Simulation summary

Q: What does DFT (r2SCAN) give for Y6Ag6Al15Ge [P1, triclinic]?
A: The lattice constant a is 8.277 Å, the lattice constant b is 8.307 Å and the lattice constant c is 8.712 Å.

Q: What does DFT (r2SCAN) give for La8As3PSe4 [R-3m]?
A: The lattice constant a is 8.663 Å and the lattice constant c is 21.37 Å.

Task: estimate the r²SCAN+D3(BJ) result for ZrSn3S7Se [P1].
Answer: lattice constant a 3.678 Å, lattice constant b 6.409 Å and lattice constant c 12.45 Å

Task: estimate the DFT (r2SCAN) result for Cr2Rh9Co [P4/mmm, tetragonal].
Answer: lattice constant a 3.767 Å and lattice constant c 11.33 Å

Q: What does DFT (r2SCAN) give for ZrV2N [P4/nmm]?
A: The lattice constant a is 3.207 Å, the lattice constant c is 10.15 Å, the density is 6.588 g/cm³, the mean distance to the nearest neighbour is 2.211 Å and the mean distance from Zr to its 5 nearest neighbours is 2.270 Å.

Q: What does DFT (r2SCAN) give for RbLiPbCl6 [P312, trigonal]?
A: The lattice constant a is 6.613 Å and the lattice constant c is 7.339 Å.

Task: estimate the DFT (r2SCAN) result for Zr replacing Hf in HfIrCuAl [F-43m, cubic] (1 out of 8).
Answer: lattice constant a 6.257 Å, mean distance from the doped site to its 8 nearest neighbours 2.731 Å and change in volume per atom 0.221 %

Q: What does DFT (r2SCAN) give for MnPdNi4 [P4mm, tetragonal]?
A: The lattice constant a is 2.655 Å, the lattice constant c is 10.16 Å, the density is 9.186 g/cm³, the mean distance to the nearest neighbour is 2.481 Å and the mean distance from Mn to its 12 nearest neighbours is 2.634 Å.